DFT results

Crystal; Space group; Case; expt.; Method; Result
Si: silicon with 3 N added, in charge state +1, structure 472684; -; -; -; our DFT code (PBEsol); E_rel (start = 0) -3.95 eV
NV⁻ + 3 Si(cap) in a diamond host with lattice strain (−0.1%, −0.1%, 0%); -; -; -; VASP (PBE); "ZFS parameter D 2570 MHz; transverse zero-field splitting E 1.43 MHz; Fermi contact hyperfine coupling a of ¹³C at C1 82.2 MHz; anisotropic component b of the hyperfine interaction with ¹³C at C1 26.4 MHz"
Rh3LaB2; P6/mmm; -; -; r²SCAN; "theoretical density 9.52 g/cm³; energy above the convex hull of competing phases 20 meV atom⁻¹; cohesive energy Ec 6.16 eV per atom; DOS(EF) 0.48 per eV per atom"
Mo4W2K3As6; I4/mmm; -; -; r²SCAN; magnetic moment per atom 0.0 μB per atom
crystalline ZrRu (B2) at Ru-richness level 0.1; -; -; -; PBE; ⟨γ⟩ 1.74 J/m^2
BaEuO2; P4/nmm; -; -; r²SCAN; V/N 19 Å3/atom
TlY2F7; Pmmn; -; -; HSE06; theoretical band gap Eg 6.6 eV
HfCdTlF7; Cmcm; -; -; r²SCAN; "theoretical density 6.53 g/cm³; energy above the convex hull of competing phases -1 meV atom⁻¹; cohesive energy Ec 4.78 eV per atom"
CsCl-type OsHf; -; (110) face; -; r²SCAN; surface energy 2.8 J/m^2
SnK2Te2; Pnma; -; -; r²SCAN+rVV10; enthalpy of formation -0.8 eV per atom
Zn2TeSe; R3m; -; -; r²SCAN+rVV10; V/N 25 Å3/atom
BaCO3; R3m; -; -; DD-r²SCANH with spin-orbit coupling; theoretical band gap Eg 8.6 eV
CuGaSe2–CuInSe2 alloy (10% CuInSe2) doped with Zn to 10^15.7 cm⁻³, grown at 550 °C, anion share 1, copper share 0.5 and a hydrogen partial pressure of 10^0 bar, with a post-growth anneal at 350 °C; -; -; -; VASP (PBEsol); supersaturation Δμ -0.979 eV
millerite (NiS); R3m; -; density 5.5 g/cm³ (rhombohedral), cohesive energy 4.12 eV per atom (millerite); PBE; "theoretical density 5.44 g/cm³; energy above the convex hull of competing phases 13 meV atom⁻¹; cohesive energy Ec 4.28 eV per atom; DOS(EF) 0.51 per eV per atom"
CdPb2O2I2; C2/m; -; -; DD-r²SCANH with spin-orbit coupling; lowest direct band-to-band transition energy minus band gap in DD-r2SCANH 0.17 eV
HfO2: polar orthorhombic HfO2 with 1 N, 1 Ti and 1 H added, and 1 Hf and 2 O removed, in charge state +2, structure 1f8fb3; -; -; -; r²SCAN; E_rel (start = 0) -0.92 eV
half-Heusler PdMgSb; -; -; -; r²SCAN; enthalpy of formation -0.7 eV per atom
Lu2CaCF4; R-3m; -; -; r²SCAN; V/N 14 Å3/atom
NpOBr; P4/nmm; -; -; r²SCAN; enthalpy of formation -2.9 eV per atom
NbAs2; C2/m; (40-1) face; -; r²SCAN; surface energy 1.4 J/m^2
Co2HgS2; I4/mmm; -; -; PBE; enthalpy of formation -0.3 eV per atom
BaNi12B6; R-3m; (0001) surface, no spin; -; r²SCAN; surface energy 2.2 J/m^2
NbMo2Re; Immm; -; -; r²SCAN+rVV10; magnetic moment per atom 0.0 μB per atom
AlPdSrBa; P3m1; -; -; r²SCAN; magnetic moment per atom 0.1 μB per atom